{"formula": "GaInSSe", "sg": "R3m", "case": "-2% biaxial strain in the (0001) plane", "xc": "PET-OMat-S+D3(BJ) (machine-learned potential)", "mean atomic volume [Å³/atom]": 24.4}